Computed values

Q: What does r2SCAN+rVV10 give for a (1 0 -2) slab of bismuth antimonate (BiSbO4) [P21/c, no. 14]?
A: The surface energy is 0.70 J/m2.

Q: What does r2SCAN give for ScCuAl [Imma]?
A: The formation energy is -0.46 eV/atom.

Q: What does r2SCAN give for a (0 1 0) slab of Al7Cu5Y [Imm2, no. 44]?
A: The surface energy is 1.38 J/m2.

Q: What does r2SCAN+rVV10 give for the (201) surface of NaGe3Te4 [Cmmm]?
A: The surface energy is 0.32 J/m2.

Q: What does a learned potential, on slabs that it relaxed and DFT didn't give for BiSbTe4Tl2 [P2/m, no. 10]?
A: The mean surface energy of the equilibrium shape, from slabs that a learned potential relaxed and DFT didn't is 0.34 J/m², the share of the equilibrium shape on its main form of face, from slabs that a learned potential relaxed and DFT didn't is 44 %, the flatness of the equilibrium shape, from slabs that a learned potential relaxed and DFT didn't is 1.12, the elongation of the equilibrium shape, from slabs that a learned potential relaxed and DFT didn't is 1.05 and the sphericity of the equilibrium shape, from slabs that a learned potential relaxed and DFT didn't is 0.92.

Task: estimate the the study of a defect in HSE06 (with r2SCAN's lattice and size correction) result for As on Zr's site in ZrO2 [Pca21].
Answer: defect's donor level by HSE06, below the conduction-band bottom 2.98 eV, defect's acceptor level by HSE06, above the valence-band top 2.53 eV and defect's deepest level by HSE06, from the nearer band edge 2.53 eV

Task: estimate the the study of adsorption in BEEF-vdW (on RPBE's structures) result for a (1 0 1) slab of copper germanium sulfide (Cu2GeS3) [Imm2, no. 44] (slab: large).
Answer: spread of the adsorption energy of H over BEEF-vdW's ensemble 0.12 eV

Q: What does the study of doping limits (r2SCAN, against HSE06's band edges) give for silver indium telluride (AgInTe2) [I-42d, no. 122]?
A: The n-type doping limit below the conduction-band bottom is -0.01 eV, the p-type doping limit above the valence-band top is -0.14 eV and the lower doping limit is -0.14 eV.

Task: estimate the r2SCAN result for Mg2Pd3Sb [P-3m1, no. 164].
Answer: density 8.18 g/cm³, energy above competing phases 15 meV/atom, cohesive energy 3.70 eV/atom and states at Fermi level 0.34 per eV per atom

Task: estimate the r2SCAN result for As2Cu4Sr [R-3m, no. 166].
Answer: adsorption energy of NH3 by r2SCAN -0.78 eV and adsorption energy of H2O less that of NH3 by r2SCAN -0.007 eV

Task: estimate the r2SCAN result for a (10-13) slab of Mg2O8Sn3 [P63mc, no. 186] (remark: may be polar).
Answer: surface energy 1.25 J/m2

Task: estimate the r2SCAN+rVV10 result for a neutral Cu vacancy defect in AlBe2CuTe4 [I-42m, no. 121] (Cu-rich limit).
Answer: formation energy 0.48 eV

Task: estimate the r2SCAN result for an Ag interstitial in CuGe12P3Si16 [P1, no. 1].
Answer: volume that one added Ag atom takes up 21.3 Å³ and change of the cell's net moment with one Ag atom added 0.00 μB

Task: estimate the r2SCAN result for a (11-23) slab of Fe9HoSc2 [R-3m, no. 166].
Answer: surface energy 2.11 J/m2

Task: estimate the r2SCAN result for honeycomb layered BiNa3Ni2O6.
Answer: formation energy -1.44 eV/atom

Task: estimate the r2SCAN result for a dilute solid solution of phosphorus in B2Mo3 [P4/mbm, no. 127].
Answer: heat of solution of P -0.09 eV, heat of solution of P at saturation 1.34 eV and change of volume by one atom of P 6.3 Å³